Simulation summary

Crystal  Case  Theory  Hirshfeld charge q(N) [e]
gaseous NMe2⁺  singlet, rearranged, cation of: dimethylaminyl radical  ωB97X-D3(BJ)  0.01